At the a collision-limit estimate on CCSD(T)//PBE0-D3(BJ) level, the gas-phase reaction SnH2(NMe2)2 → SnH2(NMe2) + NMe2 (remark: not checked against measurements) shows a log10 of an upper bound on the high-pressure rate constant in s⁻¹ (200 °C) of -7.7, a log10 of an upper bound on the high-pressure rate constant in s⁻¹ (300 °C) of -2.9 and a log10 of an upper bound on the high-pressure rate constant in s⁻¹ (400 °C) of 0.5.
According to a collision-limit estimate on r2SCAN-D4//PBE0-D3(BJ), the gas-phase reaction BH2(OEt) → BH(OEt) + H (remark: not checked against measurements) has a log10 of an upper bound on the high-pressure rate constant in s⁻¹ (200 °C) of -28.9, a log10 of an upper bound on the high-pressure rate constant in s⁻¹ (300 °C) of -20.9 and a log10 of an upper bound on the high-pressure rate constant in s⁻¹ (400 °C) of -15.2.
At the a collision-limit estimate on PBE0-D3(BJ) level, the gas-phase reaction CoCp(chd) → CoCp + chd (chd: 1,3-cyclohexadiene) (remark: not checked against measurements) shows a log10 of an upper bound on the high-pressure rate constant in s⁻¹ (200 °C) of -5.7, a log10 of an upper bound on the high-pressure rate constant in s⁻¹ (300 °C) of -1.2 and a log10 of an upper bound on the high-pressure rate constant in s⁻¹ (400 °C) of 1.9.
At the a collision-limit estimate on r2SCAN-D4//PBE0-D3(BJ) level, the gas-phase reaction Bi(NiPr2)3 → Bi(NiPr2)2 + NiPr2 (remark: not checked against measurements) shows a log10 of an upper bound on the high-pressure rate constant in s⁻¹ (200 °C) of 7.4, a log10 of an upper bound on the high-pressure rate constant in s⁻¹ (300 °C) of 9.9 and a log10 of an upper bound on the high-pressure rate constant in s⁻¹ (400 °C) of 11.6.
At the a collision-limit estimate on CCSD(T)//PBE0-D3(BJ) level, the gas-phase reaction Rh(Me-amd)(cod) → Rh(Me-amd) + cod (Me-amd: N,N'-dimethylacetamidinato, cod: 1,5-cyclooctadiene) (remark: not checked against measurements; a ground state's spin is unsure) shows a log10 of an upper bound on the high-pressure rate constant in s⁻¹ (200 °C) of -22.6, a log10 of an upper bound on the high-pressure rate constant in s⁻¹ (300 °C) of -15.0 and a log10 of an upper bound on the high-pressure rate constant in s⁻¹ (400 °C) of -9.7.
At the a collision-limit estimate on ωB97M(2)//PBE0-D3(BJ) level, the gas-phase reaction NbCl3 → NbCl2 + Cl (remark: not checked against measurements) shows a log10 of an upper bound on the high-pressure rate constant in s⁻¹ (200 °C) of -29.6, a log10 of an upper bound on the high-pressure rate constant in s⁻¹ (300 °C) of -21.7 and a log10 of an upper bound on the high-pressure rate constant in s⁻¹ (400 °C) of -16.0.
According to a collision-limit estimate on ωB97M(2)//PBE0-D3(BJ), the gas-phase reaction TiCl2(NH2)2 → TiCl2(NH2) + NH2 (remark: not checked against measurements) has a log10 of an upper bound on the high-pressure rate constant in s⁻¹ (200 °C) of -19.4, a log10 of an upper bound on the high-pressure rate constant in s⁻¹ (300 °C) of -12.9 and a log10 of an upper bound on the high-pressure rate constant in s⁻¹ (400 °C) of -8.4.
At the a collision-limit estimate on ωB97M(2)//PBE0-D3(BJ) level, the gas-phase reaction WF2 → WF + F (remark: not checked against measurements; spin-orbit coupling is treated only roughly; a ground state's spin is unsure) shows a log10 of an upper bound on the high-pressure rate constant in s⁻¹ (200 °C) of -49.7, a log10 of an upper bound on the high-pressure rate constant in s⁻¹ (300 °C) of -37.9 and a log10 of an upper bound on the high-pressure rate constant in s⁻¹ (400 °C) of -29.6.
According to a collision-limit estimate on CCSD(T)//PBE0-D3(BJ), the gas-phase reaction BiMe2(OMe) → BiMe2 + OMe (remark: not checked against measurements) has a log10 of an upper bound on the high-pressure rate constant in s⁻¹ (200 °C) of -9.6, a log10 of an upper bound on the high-pressure rate constant in s⁻¹ (300 °C) of -4.7 and a log10 of an upper bound on the high-pressure rate constant in s⁻¹ (400 °C) of -1.3.
At the a collision-limit estimate on PBE0-D3(BJ) level, the gas-phase reaction Mo(CO)5(OH2) → Mo(CO)4(OH2) + CO (remark: not checked against measurements) shows a log10 of an upper bound on the high-pressure rate constant in s⁻¹ (200 °C) of 1.0, a log10 of an upper bound on the high-pressure rate constant in s⁻¹ (300 °C) of 3.9 and a log10 of an upper bound on the high-pressure rate constant in s⁻¹ (400 °C) of 5.9.
At the a collision-limit estimate on r2SCAN-D4//PBE0-D3(BJ) level, the gas-phase reaction [GeEt2]2 → 2 GeEt2 (remark: not checked against measurements) shows a log10 of an upper bound on the high-pressure rate constant in s⁻¹ (200 °C) of -0.6, a log10 of an upper bound on the high-pressure rate constant in s⁻¹ (300 °C) of 3.0 and a log10 of an upper bound on the high-pressure rate constant in s⁻¹ (400 °C) of 5.5.
At the a collision-limit estimate on r2SCAN-D4//PBE0-D3(BJ) level, the gas-phase reaction P(vinyl)Cl2 → PCl2 + vinyl (remark: not checked against measurements) shows a log10 of an upper bound on the high-pressure rate constant in s⁻¹ (200 °C) of -13.9, a log10 of an upper bound on the high-pressure rate constant in s⁻¹ (300 °C) of -8.1 and a log10 of an upper bound on the high-pressure rate constant in s⁻¹ (400 °C) of -4.1.
At the a collision-limit estimate on CCSD(T)//PBE0-D3(BJ) level, the gas-phase reaction Ta(NtBu)Et3 → Ta(NtBu)Et2 + Et (remark: not checked against measurements) shows a log10 of an upper bound on the high-pressure rate constant in s⁻¹ (200 °C) of -14.8, a log10 of an upper bound on the high-pressure rate constant in s⁻¹ (300 °C) of -8.8 and a log10 of an upper bound on the high-pressure rate constant in s⁻¹ (400 °C) of -4.6.
At the a collision-limit estimate on ωB97M(2)//PBE0-D3(BJ) level, the gas-phase reaction Ti(NMe2)3(dmp) → Ti(NMe2)3 + dmp (dmp: 3-dimethylaminopropyl) (remark: not checked against measurements) shows a log10 of an upper bound on the high-pressure rate constant in s⁻¹ (200 °C) of -9.8, a log10 of an upper bound on the high-pressure rate constant in s⁻¹ (300 °C) of -4.3 and a log10 of an upper bound on the high-pressure rate constant in s⁻¹ (400 °C) of -0.4.
According to a collision-limit estimate on ωB97M(2)//PBE0-D3(BJ), the gas-phase reaction Sc(vinyl)3 → Sc(vinyl)2 + vinyl (remark: not checked against measurements) has a log10 of an upper bound on the high-pressure rate constant in s⁻¹ (200 °C) of -20.7, a log10 of an upper bound on the high-pressure rate constant in s⁻¹ (300 °C) of -13.8 and a log10 of an upper bound on the high-pressure rate constant in s⁻¹ (400 °C) of -9.0.
At the a collision-limit estimate on ωB97M-V//PBE0-D3(BJ) level, the gas-phase reaction RhCp(C4H6) → Rh(C4H6) + Cp (C4H6: butadiene) (remark: not checked against measurements; unsure, as CCSD(T) disagrees) shows a log10 of an upper bound on the high-pressure rate constant in s⁻¹ (200 °C) of -25.3, a log10 of an upper bound on the high-pressure rate constant in s⁻¹ (300 °C) of -17.2 and a log10 of an upper bound on the high-pressure rate constant in s⁻¹ (400 °C) of -11.5.
At the a collision-limit estimate on r2SCAN-D4//PBE0-D3(BJ) level, the gas-phase reaction Ir(CO)3(NO) → Ir(CO)3 + NO (remark: not checked against measurements) shows a log10 of an upper bound on the high-pressure rate constant in s⁻¹ (200 °C) of -4.8, a log10 of an upper bound on the high-pressure rate constant in s⁻¹ (300 °C) of -0.6 and a log10 of an upper bound on the high-pressure rate constant in s⁻¹ (400 °C) of 2.4.
According to a collision-limit estimate on PBE0-D3(BJ), the gas-phase reaction MgCp(NH2) → MgCp + NH2 (remark: not checked against measurements) has a log10 of an upper bound on the high-pressure rate constant in s⁻¹ (200 °C) of -20.2, a log10 of an upper bound on the high-pressure rate constant in s⁻¹ (300 °C) of -13.8 and a log10 of an upper bound on the high-pressure rate constant in s⁻¹ (400 °C) of -9.3.
According to a collision-limit estimate on PBE0-D3(BJ), the gas-phase reaction AlMe2(Me-amd) → AlMe(Me-amd) + Me (Me-amd: N,N'-dimethylacetamidinato) (remark: not checked against measurements) has a log10 of an upper bound on the high-pressure rate constant in s⁻¹ (200 °C) of -19.4, a log10 of an upper bound on the high-pressure rate constant in s⁻¹ (300 °C) of -12.7 and a log10 of an upper bound on the high-pressure rate constant in s⁻¹ (400 °C) of -8.1.
At the a collision-limit estimate on ωB97M-V//PBE0-D3(BJ) level, the gas-phase reaction MoCl4(PMe3)2 → MoCl4(PMe3) + PMe3 (remark: not checked against measurements) shows a log10 of an upper bound on the high-pressure rate constant in s⁻¹ (200 °C) of 3.9, a log10 of an upper bound on the high-pressure rate constant in s⁻¹ (300 °C) of 6.3 and a log10 of an upper bound on the high-pressure rate constant in s⁻¹ (400 °C) of 8.0.
According to a collision-limit estimate on ωB97M(2)//PBE0-D3(BJ), the gas-phase reaction WCl3(NH2)3 → WCl3(NH2)2 + NH2 (remark: not checked against measurements) has a log10 of an upper bound on the high-pressure rate constant in s⁻¹ (200 °C) of -5.5, a log10 of an upper bound on the high-pressure rate constant in s⁻¹ (300 °C) of -1.3 and a log10 of an upper bound on the high-pressure rate constant in s⁻¹ (400 °C) of 1.7.
At the a collision-limit estimate on ωB97M-V//PBE0-D3(BJ) level, the gas-phase reaction SnMe3(SiCl3) → SnMe3 + SiCl3 (remark: not checked against measurements) shows a log10 of an upper bound on the high-pressure rate constant in s⁻¹ (200 °C) of -13.3, a log10 of an upper bound on the high-pressure rate constant in s⁻¹ (300 °C) of -7.6 and a log10 of an upper bound on the high-pressure rate constant in s⁻¹ (400 °C) of -3.5.
According to a collision-limit estimate on CCSD(T)//PBE0-D3(BJ), the gas-phase reaction BCl2(iPr-amd) → BCl2 + iPr-amd (iPr-amd: N,N'-diisopropylacetamidinato) (remark: not checked against measurements) has a log10 of an upper bound on the high-pressure rate constant in s⁻¹ (200 °C) of -37.2, a log10 of an upper bound on the high-pressure rate constant in s⁻¹ (300 °C) of -27.1 and a log10 of an upper bound on the high-pressure rate constant in s⁻¹ (400 °C) of -20.0.
At the a collision-limit estimate on r2SCAN-D4//PBE0-D3(BJ) level, the gas-phase reaction PMe2(iBu) → PMe2 + iBu (remark: not checked against measurements) shows a log10 of an upper bound on the high-pressure rate constant in s⁻¹ (200 °C) of -9.7, a log10 of an upper bound on the high-pressure rate constant in s⁻¹ (300 °C) of -4.5 and a log10 of an upper bound on the high-pressure rate constant in s⁻¹ (400 °C) of -0.8.